Computed values

At the HSE06 on r²SCAN geometries level, F-43m SiGe containing 7.3×10²⁰ cm⁻³ of N_Ge defects (3.12% of Ge sites) (ordered alloy, periodic array of neutral dopants, at the undoped r2SCAN lattice, site symmetry 3m, no spin-orbit coupling) (remark: not checked against measurements) shows a magnetic moment per dopant of 1 μB, a magnetic moment on N of 0.05 μB and a magnetic moment on N's neighbors of 0.24 μB.
At the HSE06 on r²SCAN geometries level, β-Ga2O3:Ce (C2/m) with [Ce] = 3.2×10²¹ cm⁻³ (8.33% of the Ga sites) (periodic array of neutral dopants, site beside 6 O, at the undoped r2SCAN lattice, no spin-orbit coupling) (remark: not checked against measurements) shows a magnetic moment per dopant of 1 μB, a magnetic moment on Ce of 0.93 μB and a magnetic moment on Ce's neighbors of -0.02 μB.